Calculations on an antimony atom occupying a niobium lattice site (site 4 of 5) in orthorhombic Zr<sub>2</sub>TaNb<sub>5</sub>N<sub>5</sub> (#25) (1 out of 10) with DFT-PBE yield a density of states within about 0.4 eV of the Fermi level of 0.506 states/eV per atom.
Calculations on a neutral carbon vacancy defect in trigonal TaNbC (#156) (27-atom host supercell) with DFT (r2SCAN) yield a density of states within about 0.4 eV of the Fermi level of 0.426 states/eV per atom.